Simulation summary

Within OFR2, GaN2Ti4 [Cmcm] (remark: doubtful: it includes the strain energy of another functional's geometry) is found to have a formation energy from the elements of -1.40 eV/atom.

Within r²SCAN, Cs2PdH4 [P42/mnm] is found to have a formation energy from the elements of -0.36 eV/atom.

Ba2CuNi [R3m] was studied in r²SCAN, where its formation energy from the elements equals 0.00 eV/atom.

Within r²SCAN, Mn2Co3Al [Cmmm] is found to have a formation energy from the elements of -0.30 eV/atom.

Within HSE, GaPd2Sr2 [C2/c] (remark: doubtful: it includes the strain energy of another functional's geometry) is found to have a formation energy from the elements of -0.77 eV/atom.

AsHfPTi [P-3m1] was studied in BEEF-vdW (remark: doubtful: it includes the strain energy of another functional's geometry), where its formation energy from the elements equals -1.10 eV/atom.

Within GGA-PBEsol, Fe4Ni4Pt5 [I4/m] is found to have a formation energy from the elements of -0.12 eV/atom.

C2SiZr4 [Cmcm] was studied in DFT-LDA (remark: doubtful: it includes the strain energy of another functional's geometry), where its formation energy from the elements equals -0.87 eV/atom.